Simulation summary

crystal & space group & system & method & remark & result \\
\hline
B1 lead selenide & - & NaCl-type starting structure & rVV10 & - & energy difference ΔE with respect to the Cmcm phase -52.39 meV per atom \\
Na3Cu5O4 & Cm & - & GGA-PBEsol & - & minimum first-shell distance around O 1.781 Å; distance from oxygen to the furthest atom in its first coordination sphere 1.862 Å \\
CrMoS6 & P4/mmm & 4 GPa & LDA & doubtful & average DOS within approximately ±0.2 eV of the Fermi level 0.964 states/eV per atom \\
B2 rhodium aluminide & - & - & SCAN & - & average volume per atom 13 A^3/atom \\
InGaAl4P6 & C222 & uniaxial strain ε = +1.5% along [010] & PBE+D3(BJ) & doubtful & CBM effective mass 0.37 m_0 \\
ordered Ga1.5Al0.5NP & P3m1 & -1% (11-20) biaxial strain & GGA-PBE & - & average DOS within approximately ±0.2 eV of the Fermi level 0.077 states/eV per atom \\
ordered W0.5Mo0.5Se1.5Te0.5 & P3m1 & uniaxial strain ε = -1.5% along [1-100] & rev-vdW-DF2 & - & a-axis length 3.324 Å; lattice parameter c 26.71 Å; ρ 8.295 g/cm3; mean NN distance 2.567 Å; minimum first-shell distance around W 2.539 Å; distance from tungsten to the furthest atom in its first coordination sphere 2.720 Å \\
ordered HgGaSe1.5Te0.5 & P3m1 & - & PBE+D3 & - & average DOS within approximately ±0.2 eV of the Fermi level 0.522 states/eV per atom \\